Simulation summary

crystal; space group; theory; remark; enthalpy of formation [eV/atom]
In₄Cs₄Po₃Te; No. 8; GGA-PBEsol; -; -0.57
Ba₄As₂S; No. 227; GGA-PBEsol; -; -1.29
SnCo₄Fe₃; No. 123; LAK; -; -0.13
Sn₂TiS₃Se₃; No. 146; MS-PBEl; doubtful: it includes the strain energy of another functional's geometry; -0.56
ordered ScFe₂Si₀.₅Ge₀.₅C; No. 38; AM05; doubtful: it includes the strain energy of another functional's geometry; -0.50
Li2CdGeS3Se; Cm; SCAN; doubtful: it includes the strain energy of another functional's geometry; -0.97
ordered Cd₀.₄Zn₀.₆S₀.₄Te₀.₆; No. 160; r²SCAN; -; -0.62
MoTiHf₄; No. 38; N12; -; 0.00
OsBaN₃; No. 26; r²SCAN; doubtful; -0.28
MnIn₃Mg₂S₈; No. 166; LDA; doubtful; -0.87
ZrSi6C3Ge4; Imm2; LDA; doubtful: it includes the strain energy of another functional's geometry; 0.21
AlHfCN; No. 156; MACE-MPA-0 (machine-learned potential); -; -0.55